First-principles data

formula & method & remark & result \\
\hline
Al (111)/rock salt-type NaF (110) & r2SCAN+rVV10 & - & equilibrium interface separation deq 2.39 Å \\
BiCuS2 (001) [Pnma] on an AlSb (100) [F-43m] substrate & r2SCAN+rVV10 with HSE06 band edges & - & VBO (BiCuS2 − AlSb) -0.79 eV; CBO (BiCuS2 − AlSb) -1.14 eV \\
TiPdGe/N-terminated diamond (111) stack & r2SCAN with HSE06 band edges & this method failed its lab check & n-type Schottky barrier height 3.03 eV; p-type Schottky barrier height 2.27 eV \\
Sm2O2S (0001) [P-3m1] contacted by Cr2AlC (0001) [P63/mmc] & r2SCAN+rVV10 with HSE06 band edges & this method failed a lab check: a barrier's change between two metals on one substrate; 4f levels left out & n-type Schottky barrier height 0.85 eV; p-type Schottky barrier height 3.08 eV \\
ScIn3 on ZnTe(001) & DFT (r2SCAN) & - & interfacial energy σ 0.10 J m⁻² \\
crystalline Hf3AlC4/a-ZrO2 interface, with 4.5 interfacial O atoms per nm² & r2SCAN with HSE06 band edges & a learned potential made the glass; doubtful & p-type Schottky barrier height 4.30 eV \\
I41/a BaAu2O4(100) on Pmn21 Cu2HgSiS4(110) & r2SCAN+rVV10 & - & W_sep 1.55 J m⁻²; closest atomic contact across the interface 1.63 Å; interface dipole 1.03 eV \\
RuAl(110) on B-ended ScB2(11−21) (aluminium diboride structure) & r2SCAN+rVV10 & - & W_sep 4.20 J m⁻²; interfacial work of adhesion (bounded above by 2γ of the metal) 4.20 J m⁻²; contact angle θ 56 °; equilibrium interface separation deq 1.64 Å \\
NbB (010) [Cmcm] with a HfSiS (001) [P4/nmm] overlayer & r2SCAN+rVV10 & - & W_sep 2.49 J m⁻²; closest atomic contact across the interface 2.36 Å; work function difference (HfSiS minus NbB) 0.66 eV \\
monolayer WSeTe stacked on monolayer PtSTe & r2SCAN+rVV10 with HSE06 band edges & - & CBO (WSeTe − PtSTe) 0.498 eV \\
Im-3m Cs(110) on Cmc21 Al4CO4(110) & r2SCAN+rVV10 & - & closest atomic contact across the interface 2.77 Å; interface dipole -1.16 eV \\
CaZrO3 (001) [Pnma] with a TaSi2 (10-10) [P6422] overlayer & r2SCAN+rVV10 & - & closest atomic contact across the interface 1.74 Å; interface dipole 1.05 eV \\